Computed values

B$_2$Hf (P6/mmm), N hopping between interstitial positions, in the slowest direction, along [001] by RPBE + harmonic transition-state theory on rescaled r²SCAN geometries and vibrations (remark: not checked against measurements; a lower path may have been missed) → log10 of the diffusion coefficient in m²/s at 100 °C -25.0, log10 of the diffusion coefficient in m²/s at 400 °C -16.8, log10 of the diffusion coefficient in m²/s at 800 °C -12.9, activation energy for diffusion from the Arrhenius slope at 400 °C 1.38 eV, log10 of the diffusion pre-exponential factor D$_0$ (m²/s) at 400 °C -6.5